r2SCAN and HSE06 predicts that Fe2SiS4 [Pnma] has an electronic contribution to the dielectric constant of 6.39, an ionic dielectric constant of 4.69, an index of refraction of 2.53, a birefringence Δn of 0.121, a sub-bandgap reflectance of 0.188 and a clamped-ion polarisability of 19.5 Å³ per formula unit.